Simulation summary

O dangling bond (backed by one Hf) with added H near the interface of amorphous HfO2 on monolayer WSe2, depth in a-HfO2 = 1.3 Å, relative to interface 1 / HISS (remark: one site in one model; shallow levels aren't counted; a lower structure may be missing) / stable charge state across the band gap of monolayer WSe2 0.00 e